Compound & Space group & Theory & Atomic volume [Å³/atom] \\
\hline
Rh2CuAl3 & P3m1 & WC & 14 \\